Calculated properties

| crystal | case | functional | remark | result |
|---|---|---|---|---|
| Al in place of one Si atom in the top plane of the Si-terminated tetragonal MoSi2(112) surface | - | BEEF-vdW on rescaled rev-vdW-DF2 geometries | the same calculation in rev-vdW-DF2 missed its lab check on pure metals | substitutional formation energy E_form (Al supplied by solid aluminum, Si removed to solid silicon) -0.27 eV; segregation energy E_seg with respect to the same type of site at a depth of 4.4 Å (negative if this site is favoured) -0.44 eV |
| Ge_Si defect 2.8 Å beneath the Si/Ti-terminated (131) surface of C54 TiSi2 | lattice parameters a < b < c | BEEF-vdW on rescaled rev-vdW-DF2 geometries | the same calculation in rev-vdW-DF2 missed its lab check on pure metals | substitutional formation energy E_form (Ge supplied by solid germanium, Si removed to solid silicon) 0.44 eV; segregation energy E_seg with respect to the same type of site at a depth of 4.6 Å (negative if this site is favoured) 0.06 eV |
| one N atom filling a single Ni vacancy 1.7 Å beneath the Ni/Si-terminated (111) facet of NiSi | lattice parameters b < a < c, N moves off the lattice site on relaxation | BEEF-vdW on rescaled rev-vdW-DF2 geometries | the same calculation in rev-vdW-DF2 missed its lab check on pure metals | energy to replace one nickel atom with nitrogen, referred to gaseous NH3 less 3/2 H2 and to ferromagnetic solid nickel 1.40 eV; segregation energy E_seg with respect to the same type of site at a depth of 4.0 Å (negative if this site is favoured) -1.21 eV |
| Ru(10-10) with one top-layer Ru atom replaced by Zn | - | RPBE on rescaled rev-vdW-DF2 geometries | the same calculation in rev-vdW-DF2 missed its lab check on pure metals | substitutional formation energy E_form (Zn supplied by solid zinc, Ru removed to solid ruthenium) -0.91 eV; segregation energy E_seg with respect to the same type of site at a depth of 4.6 Å (negative if this site is favoured) -1.38 eV |
| one hafnium atom incorporated on the aluminum sublattice in the outermost plane of the aluminum-terminated (100) face of RuAl | - | RPBE on rescaled rev-vdW-DF2 geometries | the same calculation in rev-vdW-DF2 missed its lab check on pure metals | substitutional formation energy E_form (Hf supplied by solid hafnium, Al removed to solid aluminum) -0.12 eV; segregation energy E_seg with respect to the same type of site at a depth of 5.8 Å (negative if this site is favoured) 0.26 eV |
| In-doped Cu(110) (one substitutional dopant, site 1.2 Å below the surface) | - | BEEF-vdW on rescaled rev-vdW-DF2 geometries | the same calculation in rev-vdW-DF2 missed its lab check on pure metals | substitution energy of In for Cu (In referenced to gas-phase InH3 minus 3/2 H2, Cu to solid Cu) -2.04 eV; segregation energy E_seg with respect to the same type of site at a depth of 3.7 Å (negative if this site is favoured) -0.40 eV |
| Mn in place of one Mo atom 4.0 Å below the stepped Mo(321) surface | - | rev-vdW-DF2 | this method missed its lab check on pure metals; its moment differs between functionals, so its structure may too | ΔE_subst with atomic Mn(g) as source and Mo(s) as sink -3.39 eV |
| Mo in place of one Rh atom 1.2 Å below the Rh(110) surface | - | r²SCAN+rVV10 on rescaled rev-vdW-DF2 geometries | the same calculation in rev-vdW-DF2 missed its lab check on pure metals | substitutional formation energy E_form (Mo supplied by solid molybdenum, Rh removed to solid rhodium) -1.23 eV; segregation energy E_seg with respect to the same type of site at a depth of 5.2 Å (negative if this site is favoured) -0.20 eV |
| one Sb atom filling a single Si vacancy in the uppermost plane of the Co/Si-terminated CoSi (100) facet | - | rev-vdW-DF2 | this method missed its lab check on pure metals; the clean slab may be magnetic | substitution energy of Sb for Si (Sb referenced to gas-phase SbH3 minus 3/2 H2, Si to solid Si) -1.57 eV |
| substitutional O at a top-layer Co site of the Co/Si-terminated CoSi2(110) surface | off-site relaxation of O | RPBE on rescaled rev-vdW-DF2 geometries | the same calculation in rev-vdW-DF2 missed its lab check on pure metals | substitution energy E_sub with μ_O = E(H2O) − E(H2) in the gas phase and μ_Co from FM bulk Co 0.57 eV; segregation energy E_seg with respect to the same type of site at a depth of 3.8 Å (negative if this site is favoured) -1.68 eV |
| single B_Ir defect on a site 2.2 Å under the stepped (211) surface of Ir | off-site relaxation of B | r²SCAN+rVV10 on rescaled rev-vdW-DF2 geometries | the same calculation in rev-vdW-DF2 missed its lab check on pure metals; metastable, as the impurity lies over 1 eV lower away from the site | substitution energy of B for Ir (B referenced to gas-phase BH3 minus 3/2 H2, Ir to solid Ir) -0.09 eV; segregation energy E_seg with respect to the same type of site at a depth of 4.6 Å (negative if this site is favoured) -0.72 eV |
| one Ti atom filling a single Al vacancy 4.3 Å beneath the Al/Rh-terminated (110) facet of RhAl | - | RPBE on rescaled rev-vdW-DF2 geometries | the same calculation in rev-vdW-DF2 missed its lab check on pure metals | substitutional formation energy E_form (Ti supplied by solid titanium, Al removed to solid aluminum) 0.37 eV |
| Cu_Ni defect 3.8 Å beneath the Si-terminated (111) surface of NiSi2 | - | BEEF-vdW on rescaled rev-vdW-DF2 geometries | the same calculation in rev-vdW-DF2 missed its lab check on pure metals | formation energy of substitutional Cu on the Ni site, referenced to solid Cu and ferromagnetic solid Ni 1.86 eV |
| Ir in place of one Ni atom 0.2 Å below the Al/Ni-terminated NiAl(110) surface | - | r²SCAN+rVV10 on rescaled rev-vdW-DF2 geometries | the same calculation in rev-vdW-DF2 missed its lab check on pure metals | formation energy of substitutional Ir on the Ni site, referenced to solid Ir and ferromagnetic solid Ni -0.74 eV; segregation energy E_seg with respect to the same type of site at a depth of 4.2 Å (negative if this site is favoured) -0.21 eV |
| Zn in place of one Pd atom 4.5 Å below the Pd(111) surface | - | BEEF-vdW on rescaled rev-vdW-DF2 geometries | the same calculation in rev-vdW-DF2 missed its lab check on pure metals | substitutional formation energy E_form (Zn supplied by solid zinc, Pd removed to solid palladium) -1.49 eV |
| Si-terminated tetragonal WSi2(112) with Cl substituted for one first-layer Si atom | off-site relaxation of Cl | rev-vdW-DF2 | this method missed its lab check on pure metals; metastable, as the impurity lies lower away from the site | substitution energy of Cl for Si (Cl referenced to gas-phase HCl minus ½ H2, Si to solid Si) -0.52 eV; segregation energy E_seg with respect to the same type of site at a depth of 4.4 Å (negative if this site is favoured) -4.27 eV |